| formula | space group | case | theory | remark | result |
|---|---|---|---|---|---|
| amorphous HfO2 film surface with an areal OH density of 6.7/nm² | - | reaction O-H* + Hf(OtBu)4 → O-Hf(OtBu)3* + tBuOH (Hf(OtBu)4 = tetrakis(tert-butoxo)hafnium) at a full inhibitor layer of bis(dimethylamino)dimethylsilane (bound by SiMe2(NMe2)2 + H* → SiC4H12N* + C2H7N; 1.7 per nm²), supercell area of 1.19 nm² | r²SCAN+rVV10 | not checked against measurements; a surface atom is drawn up, over an unknown barrier; one patch of a glass that a learned potential made | ΔE, separated reactants → adsorbed products 0.18 eV; ΔE_r for non-interacting reactants going to non-interacting products 0.54 eV |
| Mo-terminated A15 Mo3Al(001) / 2.7 O atoms per nm² / AlMo2-terminated A15 Mo3Al(001) junction | - | written bottom/top, parallel close-packed rows | RPBE | the same calculation in r2SCAN missed its lab check; an idealized interface | work of separation at the weakest cut 3.53 J/m² |
| Pt2Si3 | P63/mmc | - | rev-vdW-DF2 | has imaginary modes | average volume per atom 16.2 Å³ per atom |
| CrB-type ScSi | - | - | RPBE | not checked against measurements | ballistic-limit conductance per cross-sectional area, current crossing the (111) plane 0.600 ×10¹⁵ S/m²; ⟨G/A⟩ in the ballistic limit, averaged over all plane normals 0.495 ×10¹⁵ S/m² |
| clean (001) face of TiSi2 in the C54 structure | - | C atom (bonded to H and 2 C) of intact adsorbed acetylacetone (enol), coverage = 0.64/nm2 | PBEsol ΔSCF on r²SCAN+rVV10 geometries | its lab check passed, but had no case like this; the thin slab distorts; the surface is metastable, as it has a lower form | BE(C 1s) relative to the Fermi edge with single-line experimental calibration 284.29 eV |
| ZnInGaO4 | R3m | substitutional La on the Zn site, ordered cell, defect charge +1, defect density 1e20 cm⁻³, scattering by free carriers not included | r²SCAN + T-matrix and Boltzmann transport | this method missed its lab check on dopants that give free carriers; the defect's scattering is probably a little low; the real, disordered material conducts heat much less well | mean phonon-defect scattering rate τ⁻¹ at a frequency of 0.5 THz 0.32 ns⁻¹; mean phonon-defect scattering rate τ⁻¹ at a frequency of 1 THz 9.2 ns⁻¹; mean phonon-defect scattering rate τ⁻¹ at a frequency of 1.5 THz 280 ns⁻¹; mean phonon-defect scattering rate τ⁻¹ at a frequency of 2 THz 130 ns⁻¹; mean phonon-defect scattering rate τ⁻¹ at a frequency of 3 THz 80 ns⁻¹; mean phonon-defect scattering rate τ⁻¹ at a frequency of 4 THz 64 ns⁻¹ |
| indium zinc oxide (amorphous, 5 In per 1 Zn) | - | In atom (with a share of the trapped electrons; neighbours O at 2.19, 2.24, 2.27, 2.29 and 2.40 Å; nearest metal In at 2.99 Å; 2.01 Å from the defect) at an O vacancy (charge 0; the missing O was bonded to 4 In; nearest metals In at 1.8 Å, In at 2.0 Å, In at 2.8 Å, In at 2.8 Å and In at 3.7 Å) | LAK ΔSCF on r²SCAN geometries | not checked against measurements; a learned potential made the glass; the structure isn't a minimum in HSE06; it may ionize in a larger cell; includes a lasting rearrangement of the glass | In 3d core-level binding energy shift relative to the In average in the defect-free film -0.74 eV |
| pseudomorphic In0.5Ga0.5As on InP(001) | - | P atom (bonded to 4 In at 2.55 to 2.56 Å; 8.2 Å into the InP from the interface) in a stack | PBEsol ΔSCF on HSE06 geometries | atoms' shifts narrowly missed their lab check; one small model of the interface; the alloy is an ordered stand-in | E_B − ⟨E_B⟩ for P 2p (average taken inside the InP) 0.00 eV; phosphorus 2p binding energy shift excluding final-state effects, measured from the average line inside the InP 0.00 eV; ΔBE(P 2p) from final-state screening (vs. InP interior average) 0.00 eV |
| (0001) face of beta-Si3N4 carrying 6.0 NH2 and 6.0 NH groups per square nanometer | - | etch step (*N)2HfF2 + HF(g) → (*N)HfF3 + *NH (HF breaking the Hf-N back bond; once the site has reacted with 1 HF; Hf in place of the reacting Si atom; the site also has a dative bond to *NH; the site also has a dative bond to *NH2), in-plane cell area of 1.50 nm² | r²SCAN+rVV10 | - | calculated E_g of the thin slab before reaction, surface states included 3.98 eV |
| 3C-SiC | F-43m | substitutional Al on the C site, +1 charge state with 2 unpaired e⁻ | HSE06 (partly with r²SCAN force constants) + T-matrix | not checked against measurements; the defect's scattering is probably a little low; a weak resonance can come from the cell's size; leaves out scattering by the defect's spin or reorientation; rough, as its electronic state depends on the k-points | resonance frequency for phonon scattering 4.8 THz |
| Ru(0001)-(2×2) with 0.25 ML of O in hcp sites | - | N atom (bonded to N) of intact adsorbed N2, coverage = 0.99/nm2 | PBEsol ΔSCF on r²SCAN+rVV10 geometries | not checked against measurements | N 1s core-level shift (CLS) in binding energy from N bonded to N in the free N2 molecule, after addition of the adsorbate-free work function -5.80 eV |
| NCCN_ad → 2 CN_ad on Rh(211) | - | - | rev-vdW-DF2 | - | transition-state C–C bond length for the bond being broken 1.82 Å; TS imaginary mode frequency with a frozen slab (absolute value) 481 cm^-1; net Bader charge of the adsorbate at the transition state -1.27 e; zero-point energy correction to the forward activation energy -0.05 eV |
| amorphous TiO2 film surface with an areal OH density of 4.1/nm² | - | reaction O-H* + Mo(NtBu)2(NMe2)2 → O-Mo(NtBu)(NHtBu)(NMe2)2* (Mo(NtBu)2(NMe2)2 = bis(tert-butylimido)bis(dimethylamido)molybdenum), supercell area of 1.46 nm² | r²SCAN+rVV10 | one patch of a glass that a learned potential made | bond distance of the new H-N bond in the final state 1.02 Å; bond distance of the new Mo-O bond in the final state 2.35 Å |
| breakdown of Al(CH2CHCH2)Cl already adsorbed on Al/Co-terminated CoAl(110) into AlCl* and CH2CHCH2* | - | - | optB88-vdW//rev-vdW-DF2 | this method puts whole depositions too far uphill | ΔE_rxn (species adsorbed separately) -0.26 eV |
| corundum (Al2O3) | - | substitutional Pd on the Al site, q = +1 | r²SCAN | such values missed their lab check | average initial-state O 1s core-level shift (CLS, binding-energy scale) from pristine bulk for 3 atoms in the shell 2.0 Å from the defect center, lower in value of the shell's 2 environments 1.25 eV; initial-state O 1s core-level binding energy shift relative to the pristine crystal, averaged over 3 atoms at 2.0 Å from the defect center (higher value of 2 inequivalent site types at that distance) 1.59 eV; initial-state E_B(defective) − E_B(pristine) for O 1s, averaged over 3 atoms 3.2 Å from the defect center 0.40 eV |
| gas-phase electron-impact dissociative ionization e + CFBr3 → CFBr2⁺ + Br + 2e | - | - | PBE0-D3(BJ)//ωB97X-D3(BJ) | - | minimum energy thermochemically required for the reaction at 0 K 10.46 eV |